We ran r²SCAN on Ca<sub>2</sub>GaGe<sub>4</sub>Zn<sub>3</sub> in P-4m2 and found that its interband ε<sub>2</sub> at 0.5 eV is 28, its interband ε<sub>2</sub> at 0.75 eV is 12, its interband ε<sub>2</sub> at 1 eV is 12, its interband ε<sub>2</sub> at 1.25 eV is 14, its interband ε<sub>2</sub> at 1.5 eV is 15 and its interband ε<sub>2</sub> at 2 eV is 24.
We ran r2SCAN+rVV10 on indium antimonide-IV in Cmcm and found that its interband ε<sub>2</sub> at 0.5 eV is 35, its interband ε<sub>2</sub> at 0.75 eV is 34, its interband ε<sub>2</sub> at 1 eV is 36, its interband ε<sub>2</sub> at 1.25 eV is 39, its interband ε<sub>2</sub> at 1.5 eV is 40 and its interband ε<sub>2</sub> at 2 eV is 41.